First-principles data

Formula & System & Theory & Remark & Result \\
\hline
S-covered Rh(100) at a coverage of 7.0 S atoms/nm², starting from the clean surface & reaction H2S(g) → S(surface) + H2(g), 1.15 nm² cell & rev-vdW-DF2//r²SCAN+rVV10 & r2SCAN+rVV10 missed its lab check; its electronic state is in doubt; r2SCAN+rVV10's magnetism here may be an artefact & mean reaction energy (from zero up to this coverage) -2.75 eV \\
Br-covered Ag(111) at a coverage of 1.2 Br atoms/nm², starting from the clean surface & reaction Br(g) → Br(surface), 0.86 nm² cell & rev-vdW-DF2//r²SCAN+rVV10 & r2SCAN+rVV10 missed its lab check & mean reaction energy (from zero up to this coverage) -2.82 eV \\
initially bare 4H-SiC(11-20), after adsorbing 22.4 F per nm² & reaction F(g) → F(surface), 1.07 nm² cell & HSE06//r²SCAN+rVV10 & r2SCAN+rVV10 missed its lab check on metals; a rebuilt layer, which a real surface needn't reach & mean reaction energy (from zero up to this coverage) -4.82 eV \\
initially unpassivated, dimerized germanium (100) in the buckled p(2×2) structure, after adsorbing 9.4 sulfur atoms per nm² & reaction S(g) → S(surface), 1.28 nm² cell & r²SCAN+rVV10 & this method missed its lab check on metals; a rebuilt layer, which a real surface needn't reach & mean reaction energy (from zero up to this coverage) -4.12 eV \\
GaN (10-10) slab with every top Ga bonded to one F and every top N to one H, after 4.1 N/nm² were exchanged, each N for 3 F & reaction N(surface) + 3 HF(g) → 3 F(surface) + NH3(g), 0.99 nm² cell & rev-vdW-DF2//r²SCAN+rVV10 & not checked against measurements & mean reaction energy (from zero up to this coverage) -1.31 eV; mean reaction energy (from 3.0 per nm² up to this coverage) -1.47 eV \\
Cl-covered Ir(100) at a coverage of 10.2 Cl atoms/nm², starting from the clean surface & reaction 1/2 Cl2(g) → Cl(surface), 1.18 nm² cell & rev-vdW-DF2//r²SCAN+rVV10 & r2SCAN+rVV10 missed its lab check & mean reaction energy (from zero up to this coverage) -1.70 eV; mean reaction energy (from 6.8 per nm² up to this coverage) -1.01 eV \\
1.3 nm⁻² HF adsorbed on β-Si₃N₄(0001) with 6.0 nm⁻² NH₂ and 6.0 nm⁻² NH & reaction HF(g) → HF(surface, split or whole), 1.50 nm² cell & HSE06//r²SCAN+rVV10 & not checked against measurements & mean reaction energy (from zero up to this coverage) -1.25 eV; mean reaction energy (from 0.7 per nm² up to this coverage) -1.34 eV \\